Formula & Space group & Method & Remark & Energy of mixing from In3SeF7 and In3TeF7 in the P3m1 structure [meV/atom] \\
\hline
In$_{6}$TeSeF$_{14}$ & Cm & SevenNet-0+D3(BJ) (machine-learned potential) & doubtful: this method may have relaxed the cell to another structure than the given one & 3.129 \\